DFT results

With HSE06-D3(BJ)//r2SCAN+rVV10 with a ωB97M-V cluster correction, we obtain for the etch step (*O)2Si(OH)2 + H3PO4(g) → (*O)Si(OH)2(OPO(OH)2) + *OH (H3PO4 breaking the Si-O back bond) on α-quartz SiO2(0001) with a silanol number of 9.7 OH/nm² (all geminal) (supercell cross-section 1.44 nm²) (remark: r2SCAN+rVV10 missed its lab check on barriers) an E(TS) − E(adsorbed reactants) of 1.93 eV, an E_TS (relative to separated reactants) of 0.93 eV and a reverse barrier of 0.82 eV.

Calculations on the reaction cyclo[CCCH2CCCHCHCH]* → CH2CCCHCHCHCC* on Al/Ir-terminated IrAl(110) with optB88-vdW//rev-vdW-DF2 (remark: the same calculation in rev-vdW-DF2 missed its lab check; the barrier may be too low, as DFT didn't follow the whole path) yield a forward barrier E_a,fwd, referenced to the adsorbed reactant of 1.02 eV.

Calculations on an In atom (bonded to 3 O and 1 H; to 5 O without the defect; 1.79 Å from the defect) at an O vacancy holding one H (charge +1; as H on metal; the missing O was bonded to 1 In and 2 Zn; nearest metals In at 1.8 Å, Zn at 2.1 Å, Zn at 2.7 Å, In at 3.6 Å and In at 3.6 Å) in amorphous In-Zn oxide (In:Zn = 5:1) with r2SCAN meta-GGA (remark: not checked against measurements; a learned potential made the glass; without the cell's charged background, about 0.2 eV higher per unit of positive charge; with the core hole its sign may differ) yield an In 1s binding energy shift in the initial-state approximation, relative to the In mean in the pristine film of 0.47 eV and an initial-state indium 1s core-electron binding energy minus that of the same atom without the defect of 0.99 eV.

Calculations on CHNH2* → CHNH* + H* on the Al-terminated Al3Ta(110) surface with r2SCAN+rVV10//rev-vdW-DF2 (remark: the same calculation in rev-vdW-DF2 missed its lab check) yield a forward barrier E_a,fwd, referenced to the adsorbed reactant of 1.58 eV.

Calculations on a Ni_{C} center in C1 Ti1 in Fm-3m with r2SCAN meta-GGA yield a Bader charge on Ni of -0.89 e, a local magnetic moment on Ni of 0.0 Bohr magnetons, a defect relaxation volume of 8.7 Å^3 and a shortest nickel-titanium distance of 2.32 Å.

With ωB97M-V/SMD//B3LYP-D4, we obtain for H3O⁺-assisted hydrolysis of Si(OH)F2–OSi(OH)3 (a cluster mimicking SiO2) at the Si–O bond in water (associative pathway, 3 additional explicit waters, etchant concentration 1 mol/L) (remark: this method missed its lab check; probably too high, as the hydronium must stay beside the bond) an electronic energy change on forming the reactant complex from the isolated reactants of -50.8 kJ mol⁻¹, an E_el(TS1, Si-O formation) − E_el(separated reactants) of -25.1 kJ mol⁻¹, an electronic energy of INT1 (adduct) relative to the isolated reactants of -39.7 kJ mol⁻¹, an electronic energy of the second transition state (hydrogen transfer) with respect to the isolated reactants of 9.0 kJ mol⁻¹, an E_elec rel. to isolated reactants (2nd intermediate, adduct) of 5.3 kJ mol⁻¹ and an E_elec(TS3, H transfer) − ΣE_elec(isolated reactants) of 13.1 kJ mol⁻¹.

With scalar-relativistic r2SCAN, we obtain for an isolated pair of neutral Mn and Ru atoms (lowest electronic state found, positive if the Ru end is positive) a μ(R = 0.25 Å) of -0.62 D, a μ(R = 0.3 Å) of 0.93 D, a μ(R = 0.35 Å) of 0.45 D, a μ(R = 0.4 Å) of 0.10 D, a μ(R = 0.45 Å) of 0.03 D and a μ(R = 0.5 Å) of 0.39 D.

With r2SCAN+rVV10//rev-vdW-DF2, we obtain for BH2(a) → BH(a) + H(a) on the Ir(211) facet (remark: not checked against measurements) a reaction energy relative to isolated adsorbed species, without coadsorbate interactions of -0.90 eV.

Calculations on a free-standing (10-10) film of 6 cation layers cut from wurtzite (P63mc) AlN (2×1 cell, with 4 H2O taken up on each face per 31 Å² cell) with one-shot HSE06 on r2SCAN+rVV10 orbitals and geometries (remark: the same calculation in r2SCAN+rVV10 missed its lab check) yield a specific surface energy (mean of both faces, relative to the crystal and free H2O at 0 K) of -2.32 J m⁻² and an average adsorption energy E_ads per H2O molecule, referenced to the clean slab (negative if favourable) of -2.252 eV.

With r2SCAN meta-GGA, we obtain for interstitial hydrogen in amorphous indium gallium zinc oxide (In:Ga:Zn = 1:1:2) (averaged over sites) (remark: a learned potential made the glass; not checked against measurements; the RPA puts such levels lower in energy; some of its traps are shallow in r2SCAN, and may ionise in a larger cell) a transition level ε(+/−) measured down from the CBM of -0.83 eV and an E_c − E(+1/-1), both charge states taken after any downhill hop of -0.86 eV.

With HSE06 on r2SCAN+rVV10 geometries, we obtain for perovskite SrTiO3 with 1 Al_Ti and 1 Ta_Ti substitutions in 8 formula units (Pm-symmetry configuration, lowest in energy of those found, stress σ = 0) (remark: not checked against measurements) a calculated bandgap of 3.42 eV.

With CCSD(T)//ωB97X-D3(BJ), we obtain for the gas-phase ion-pair formation e⁻ + BHEt2 → BEt2⁺ + H⁻ + e⁻ (remark: not checked against measurements) a 0 K thermochemical threshold energy of 9.62 eV.

With r2SCAN meta-GGA, we obtain for N on O's site in amorphous InGaZnO4 of low density (4.75 g/cm³) (at an O site originally bonded to In at 2.11 Å, In at 2.14 Å, In at 2.26 Å) (remark: a learned potential made the glass; not checked against measurements, and a related check on crystals missed; the RPA puts such levels lower in energy; one site in one model) a transition level ε(+/−) measured down from the CBM of 0.67 eV.

Calculations on Ni(cyclo[CCHCHCHCH]) adsorbed on Al/Ni-terminated NiAl(110) with rev-vdW-DF2 (remark: this method missed its lab check) yield a formation energy E_f with respect to solid nickel and gaseous CH4 and H2 of 6.31 eV.

With PBE0-D3(BJ)/SMD//B3LYP-D4 with no outer waters, we obtain for C6H4NO2⁻ binding to [In(H2O)6]³⁺ in water to give [In(C6H4NO2)(H2O)4]²⁺ with release of 2 H2O (ligand, in any protonation state: picolinate) (remark: the same calculation in ωB97M-V/SMD missed its lab check; the method's mean absolute error on like measurements is 8.8 log units) a binding constant expressed as log10 K at 25 °C of 18.0.

Calculations on a single gas-phase pair of neutral Ni and Ga atoms (lowest-lying state found, rV(r)/(Z_1Z_2) in atomic units) with scalar-relativistic r2SCAN (remark: not checked against measurements) yield a screening function at an interatomic distance of 1.2 Å of 0.00321, a screening function at an interatomic distance of 1.3 Å of 0.00204, a screening function at an interatomic distance of 1.4 Å of 0.00124, a screening function at an interatomic distance of 1.5 Å of 0.000692, a screening function at an interatomic distance of 1.6 Å of 0.000317 and a screening function at an interatomic distance of 1.8 Å of -0.000105.